Simulation summary

crystal, symmetry, method, result
zinc-blende CdS, #216, r2SCAN, rms displacement along one axis at 0 K (Cd) 0.047 Å; rms displacement along one axis at 0 K (S) 0.053 Å
tetragonal WGe₂, #139, r2SCAN, rms displacement along one axis at 0 K (W) 0.027 Å; rms displacement along one axis at 0 K (Ge) 0.036 Å
tetragonal La₂Pt₂O₅, #84, r2SCAN, rms displacement along one axis at 0 K (La) 0.032 Å; rms displacement along one axis at 0 K (Pt) 0.027 Å; rms displacement along one axis at 0 K (O) 0.053 Å
Ba4TiSb4, P42/nmc, r2SCAN+rVV10, rms displacement along one axis at 0 K (Ba) 0.043 Å; rms displacement along one axis at 0 K (Ti) 0.045 Å; rms displacement along one axis at 0 K (Sb) 0.043 Å
lizardite (Mg₃Si₂O₅(OH)₄), #157, r2SCAN+rVV10, rms displacement along one axis at 0 K (Mg) 0.050 Å; rms displacement along one axis at 0 K (H) 0.144 Å; rms displacement along one axis at 0 K (Si) 0.041 Å; rms displacement along one axis at 0 K (O) 0.056 Å
monoclinic Zr₂Ti₂C₃, #12, r2SCAN, rms displacement along one axis at 0 K (Zr) 0.031 Å; rms displacement along one axis at 0 K (Ti) 0.037 Å; rms displacement along one axis at 0 K (C) 0.052 Å
K3MoO(SH)S3, Pmn21, r2SCAN+rVV10, rms displacement along one axis at 0 K (K) 0.066 Å; rms displacement along one axis at 0 K (Mo) 0.042 Å; rms displacement along one axis at 0 K (O) 0.070 Å; rms displacement along one axis at 0 K (H) 0.182 Å; rms displacement along one axis at 0 K (S) 0.065 Å
monoclinic SrWN₃, #12, r2SCAN, rms displacement along one axis at 0 K (Sr) 0.040 Å; rms displacement along one axis at 0 K (W) 0.027 Å; rms displacement along one axis at 0 K (N) 0.056 Å
wurtzstannite Cu₂MnGeS₄, -, r2SCAN, rms displacement along one axis at 0 K (Cu) 0.053 Å; rms displacement along one axis at 0 K (Mn) 0.051 Å; rms displacement along one axis at 0 K (Ge) 0.041 Å; rms displacement along one axis at 0 K (S) 0.051 Å
rhombohedral CaMnSe₂, #166, r2SCAN, rms displacement along one axis at 0 K (Ca) 0.052 Å; rms displacement along one axis at 0 K (Mn) 0.055 Å; rms displacement along one axis at 0 K (Se) 0.043 Å
Rb3CuO2, P21/c, r2SCAN, rms displacement along one axis at 0 K (Rb) 0.054 Å; rms displacement along one axis at 0 K (Cu) 0.050 Å; rms displacement along one axis at 0 K (O) 0.076 Å
monoclinic Sr₃B₂S₆, #15, r2SCAN, rms displacement along one axis at 0 K (Sr) 0.046 Å; rms displacement along one axis at 0 K (B) 0.062 Å; rms displacement along one axis at 0 K (S) 0.056 Å
orthorhombic CoPS, #61, r2SCAN, rms displacement along one axis at 0 K (Co) 0.034 Å; rms displacement along one axis at 0 K (P) 0.041 Å; rms displacement along one axis at 0 K (S) 0.042 Å
orthorhombic MnOSe, #62, r2SCAN+rVV10, rms displacement along one axis at 0 K (Mn) 0.040 Å; rms displacement along one axis at 0 K (O) 0.055 Å; rms displacement along one axis at 0 K (Se) 0.040 Å
MgGaF5, P212121, r2SCAN, rms displacement along one axis at 0 K (Mg) 0.052 Å; rms displacement along one axis at 0 K (Ga) 0.038 Å; rms displacement along one axis at 0 K (F) 0.060 Å
6R-CaSi₂, #166, r2SCAN, rms displacement along one axis at 0 K (Ca) 0.052 Å; rms displacement along one axis at 0 K (Si) 0.051 Å
orthorhombic SrSn₄, #63, r2SCAN, rms displacement along one axis at 0 K (Sr) 0.047 Å; rms displacement along one axis at 0 K (Sn) 0.047 Å
orthorhombic InTaO₄, #30, r2SCAN, rms displacement along one axis at 0 K (In) 0.032 Å; rms displacement along one axis at 0 K (Ta) 0.027 Å; rms displacement along one axis at 0 K (O) 0.054 Å
rhombohedral ordered Mg₀.₈Zn₀.₂Se, #160, r2SCAN+rVV10, rms displacement along one axis at 0 K (Mg) 0.060 Å; rms displacement along one axis at 0 K (Zn) 0.050 Å; rms displacement along one axis at 0 K (Se) 0.046 Å
SrAg2RhF8, P2/m, r2SCAN, rms displacement along one axis at 0 K (Ag) 0.045 Å; rms displacement along one axis at 0 K (Sr) 0.045 Å; rms displacement along one axis at 0 K (Rh) 0.036 Å; rms displacement along one axis at 0 K (F) 0.066 Å
monoclinic YAgSeS, #4, r2SCAN, rms displacement along one axis at 0 K (Ag) 0.052 Å; rms displacement along one axis at 0 K (Y) 0.042 Å; rms displacement along one axis at 0 K (Se) 0.043 Å; rms displacement along one axis at 0 K (S) 0.053 Å
orthorhombic BeSeO₃·H₂O, #19, r2SCAN, rms displacement along one axis at 0 K (Be) 0.063 Å; rms displacement along one axis at 0 K (H) 0.132 Å; rms displacement along one axis at 0 K (Se) 0.040 Å; rms displacement along one axis at 0 K (O) 0.064 Å
tetragonal Nd₂O₂Te, #139, r2SCAN, rms displacement along one axis at 0 K (Nd) 0.033 Å; rms displacement along one axis at 0 K (O) 0.054 Å; rms displacement along one axis at 0 K (Te) 0.042 Å
tetragonal UFe₄Al₈, #139, r2SCAN, rms displacement along one axis at 0 K (U) 0.028 Å; rms displacement along one axis at 0 K (Fe) 0.039 Å; rms displacement along one axis at 0 K (Al) 0.050 Å
rhombohedral CsRb₄K₃I₈, #166, r2SCAN+rVV10, rms displacement along one axis at 0 K (Cs) 0.051 Å; rms displacement along one axis at 0 K (Rb) 0.059 Å; rms displacement along one axis at 0 K (K) 0.072 Å; rms displacement along one axis at 0 K (I) 0.055 Å
Ca3CuIrO6, C2/c, r2SCAN, rms displacement along one axis at 0 K (Ca) 0.048 Å; rms displacement along one axis at 0 K (Cu) 0.042 Å; rms displacement along one axis at 0 K (Ir) 0.026 Å; rms displacement along one axis at 0 K (O) 0.058 Å
hexagonal Gd2O2S, P-3m1, r2SCAN, rms displacement along one axis at 0 K (Gd) 0.030 Å; rms displacement along one axis at 0 K (O) 0.054 Å; rms displacement along one axis at 0 K (S) 0.049 Å
brownmillerite Sr₂MnAlO₅, -, r2SCAN+U, rms displacement along one axis at 0 K (Sr) 0.039 Å; rms displacement along one axis at 0 K (Mn) 0.040 Å; rms displacement along one axis at 0 K (Al) 0.043 Å; rms displacement along one axis at 0 K (O) 0.058 Å
orthorhombic Ba₃GeO, #62, r2SCAN+rVV10, rms displacement along one axis at 0 K (Ba) 0.044 Å; rms displacement along one axis at 0 K (Ge) 0.051 Å; rms displacement along one axis at 0 K (O) 0.069 Å
monoclinic Ca₂NiCoSi₄O₁₂, #5, r2SCAN+U, rms displacement along one axis at 0 K (Ca) 0.049 Å; rms displacement along one axis at 0 K (Ni) 0.039 Å; rms displacement along one axis at 0 K (Co) 0.040 Å; rms displacement along one axis at 0 K (Si) 0.040 Å; rms displacement along one axis at 0 K (O) 0.055 Å
rhombohedral ZnGaPS, #160, r2SCAN, rms displacement along one axis at 0 K (Zn) 0.047 Å; rms displacement along one axis at 0 K (Ga) 0.042 Å; rms displacement along one axis at 0 K (P) 0.047 Å; rms displacement along one axis at 0 K (S) 0.049 Å
rhombohedral CdInPSe, #160, r2SCAN+rVV10, rms displacement along one axis at 0 K (Cd) 0.047 Å; rms displacement along one axis at 0 K (In) 0.042 Å; rms displacement along one axis at 0 K (P) 0.050 Å; rms displacement along one axis at 0 K (Se) 0.045 Å